First-principles data

orthorhombic Cu₂GeTe₃ in Imm2
functional: r2SCAN+D4
calculated density: 6.09 g/cc
formation energy with respect to competing phases: 14 meV atom⁻¹
DOS at E_F: 0.15 per eV per atom
measured: Cu2GeTe3 (tetragonal): density = 6.13 g/cm³ (X-ray density from measured cell)

C40 VSi₂
functional: r2SCAN, from the optical spectrum
plasma frequency of the Drude term: 2.82 eV
measured: plasma energy = 2.7 eV (optical)

rhombohedral SnSb₂Br₂ in R3̄m
functional: rev-vdW-DF2
computed VBM–CBM gap: 0.2 eV

KSrMoN3 in Cc
functional: BEEF-vdW
computed E_g (direct): 1.57 eV

LiCa2Pd2 in Immm
functional: r²SCAN
minimum over directions of the r2SCAN phonon-limited resistivity ρ at 300 K: 4.58 μΩ cm
resistivity ratio of the least conductive to the most conductive direction at the r2SCAN level: 2.08
electrical resistivity due to phonon scattering at 77 K, calculated with Ziman's formula and the r2SCAN functional: 1.19 μΩ cm
phonon-limited (1/ρ)(dρ/dT) at T = 300 K from r2SCAN: 0.361 % per K
Drude relaxation time at 300 K (r2SCAN): 28.7 fs
intraband plasma energy at the r2SCAN level: 5.04 eV

Zn(HSO4)2 in P21/c
functional: r²SCAN
highest zone-centre vibrational wavenumber excluding the longitudinal-optical (LO) shift: 3257 1/cm
phonon frequency ω of the strongest Raman-active mode with 700 < ω < 1400 cm⁻¹: 1068 1/cm
Raman scattering efficiency of the strongest peak in the 700–1400 cm⁻¹ range: 71.9 10⁻⁹ per cm and steradian
total Raman scattering efficiency in the 700–1400 cm⁻¹ range (excluding LO modes): 143.0 10⁻⁹ per cm and steradian
fraction of the full spectrum's integrated Raman intensity due to the strongest line from 700 to 1400 cm⁻¹: 24 %

monoclinic sodium tantalum oxide (Na₃TaO₄) in P2/c
functional: r²SCAN
remark: without LO-TO splitting
highest optical phonon frequency at Γ: 750 1/cm

K2BaNb2O7 in I4/mmm
functional: HSE06
computed E_g (direct): 3.23 eV

rhombohedral Al₄Ga₂Si₅P₅ in R3m
functional: r²SCAN
formation energy per atom: -0.4 eV/atom

antifluorite Na₂S in Fm3̄m
functional: r2SCAN+rVV10
computed VBM–CBM gap: 3.1 eV

monoclinic CeLi₂I₂Cl₄ in C2/m
functional: r2SCAN+rVV10
magnetic moment: 0.0 Bohr magnetons per atom

Sillén-type BaBiO2Br in Cmcm
functional: DD-r2SCANH with spin-orbit coupling
computed VBM–CBM gap: 4.9 eV

monoclinic Na₂OHBr in P2₁/m
functional: r2SCAN+rVV10
magnetic moment: 0.0 Bohr magnetons per atom

orthorhombic titanium aluminum boride (Ti₂AlB₂) in Cmmm
functional: PBEsol
isochoric thermal pressure coefficient γ_V at 300 K calculated with PBEsol: 3.77 MPa/K

rhombohedral thulium copper oxide (TmCuO₃) in R3c, double counting: following, kelvin: 600
functional: PBEsol+DMFT at 600 K, paramagnetic
remark: 4f levels left out; 4f moments left out
DMFT bandgap E_g in the PM phase: 0.0 eV
DMFT mass enhancement: 1.4
Sommerfeld constant per formula unit calculated within DMFT: 4.7 mJ/(mol K²)
maximum persistent local moment μ_loc (one Cartesian component, paramagnetic DMFT): 0.1 μB
max. local √⟨m_z²⟩ (DMFT): 0.95 μB

orthorhombic LaB₂C₆ in Amm2
functional: r²SCAN
calculated density: 3.57 g/cc
cohesive energy E_c: 7.00 eV/atom
DOS at E_F: 0.152 per eV per atom

trigonal zirconium niobium aluminum carbide (ZrNb₃Al₂C₂) in P3m1, wavelength: 450, thickness: 10
functional: PBEsol
lowest principal plasma energy: 2.24 eV
reflectance at 450 nm: 48 %
LSPR quality factor −ε′/ε″ (λ = 450 nm): 0.00
L* value: 74
CIE a*: 0.00
b*: -1

monoclinic SrPbTe₂O₆ in Pm
functional: rev-vdW-DF2
cell volume per atom: 17 Å³ per atom

triclinic Ca₃K₂Si₃O₁₀ in P1̄
functional: r²SCAN
formation energy per atom: -3.1 eV/atom

triclinic CsAuO₂H₂ in P1
functional: HSE06
computed E_g (direct): 5.09 eV
computed band gap with SOC: 4.66 eV

geikielite (MgTiO3) in R-3
functional: r²SCAN
magnetic moment: 0.0 Bohr magnetons per atom

hexagonal zirconium nickel phosphide (ZrNiP) in P6₃/mmc
functional: r²SCAN
cell volume per atom: 15 Å³ per atom

orthorhombic copper gold sulfide (CuAuS) in Cmcm
functional: r²SCAN
magnetic moment: 0.0 Bohr magnetons per atom

monoclinic rubidium telluride (RbTe₄) in P2₁/c
functional: r2SCAN+rVV10
calculated density: 4.97 g/cc
formation energy with respect to competing phases: 52 meV atom⁻¹
cohesive energy E_c: 2.57 eV/atom